Simulation summary

amorphous Al2O3 with 7.2 F per nm², surface Al atom (bonded to 4 O; 2.9 Å below the surface's top heavy atom; one of 2 alike)
functional: r2SCAN ΔSCF on r2SCAN+rVV10 geometries
remark: its lab check passed, but had no case like this; one small patch, and a learned potential made the glass; the surface is metastable, as it has a lower form; its calibration, in a metal, may not carry over
aluminum 2p3/2 ionisation energy referred to the vacuum level and calibrated against one measured line: 80.53 eV